Simulation summary

| formula | symmetry | case | functional | remark | formation energy [eV] |
|---|---|---|---|---|---|
| AgSbSe3 | C2/m | neutral Sb vacancy, 30-atom cell, from the pure elements | HSE | doubtful: it includes the strain energy of another functional's geometry | 2.0 |
| HfCu4Zn | F-43m | neutral Hf-on-Cu antisite defect, 24-atom cell, from the pure elements | r²SCAN+SOC | doubtful: it includes the strain energy of another functional's geometry | 2.4 |
| Ag6Cu5Al | Amm2 | neutral interstitial O, 36-atom cell, from the pure elements | r²SCAN | doubtful | -2.6 |
| In3As2Sb | P-3m1 | neutral In vacancy (next to 6 As), 24-atom cell, from the pure elements | PET-MAD-S 1.6 (machine-learned potential) | doubtful | 1.6 |